Simulation summary

| Compound | Space group | Functional | Volume per atom [Å^3/atom] |
|---|---|---|---|
| Pt₃Si₂ | Cmcm | r2SCAN | 15.0 |
| Ba4MgZn | P4/mmm | SevenNet-0 (machine-learned potential) | 45.9 |